Simulation summary

[r²SCAN] Hf2Ni3Cu4Cd2Zn (P63mc) (remark: the magnetic order is undecided): magnetic moment = 0.0 μB per atom
[r²SCAN] Cu₂Ga₅O₂N (No. 25): density = 5.77 g/cm³, energy above competing phases = 308 meV/atom, cohesive energy = 3.82 eV/atom, states at Fermi level = 0.16 per eV per atom
[r²SCAN] intermetallic Mn₆Sn (No. 12): bulk modulus = 77 GPa
[r2SCAN+rVV10] nickel hafnium selenide (NiHfSe₄) (No. 164): density = 6.99 g/cm³, energy above competing phases = 49 meV/atom, cohesive energy = 4.63 eV/atom, states at Fermi level = 0.20 per eV per atom